First-principles data

compound & symmetry & functional & remark & magnetic moment per atom [μ_B/atom] \\
\hline
monoclinic HfIrSiTe₆ & P2/m & r2SCAN+rVV10 & - & 0.0 \\
monoclinic GaMo₃O₆ & C2/m & r2SCAN & - & 0.0 \\
monoclinic GaSn₂O₃(BO₃) & Pc & r2SCAN+rVV10 & - & 0.0 \\
monoclinic LuZrO₃F & P2₁ & r2SCAN & - & 0.0 \\
tetragonal GdY₃RuI₅ & P4₂/nnm & r2SCAN & - & 0.0 \\
BaCaSn2Ge2 & P-3m1 & r2SCAN & - & 0.0 \\
orthorhombic BaLa₅Ga₃ & Pnma & r2SCAN & - & 0.0 \\
chalcanthite (CuSO₄·5H₂O) & - & r2SCAN+rVV10 & the magnetic order is undecided & 0.0 \\
monoclinic Nd₂MgSnO₆ & P2₁/c & r2SCAN & 4f moments left out & 0.0 \\
orthorhombic CoFeSe₃ & Pmn2₁ & r2SCAN+rVV10 & - & 0.2 \\
Ag4TeO5 & I4/m & r2SCAN & - & 0.0 \\
orthorhombic Y₂Ni₂S₅ & Cmc2₁ & r2SCAN+rVV10 & - & 0.0 \\
trigonal Be₄SnS₄ & P3̄m1 & r2SCAN+rVV10 & - & 0.0 \\